{"compound": "Y-Ag-Al compound YAg2Al2", "space_group": "P4/nmm, no. 129", "system": "(110) surface, 4.2 Å film", "method": "r²SCAN", "work function [eV]": 4.11}
{"compound": "Mn-Co compound Mn5Co", "space_group": "P-62m, no. 189", "system": "(10-10) surface, 7.4 Å film", "method": "PBEsol", "remark": "doubtful", "work function [eV]": 3.89}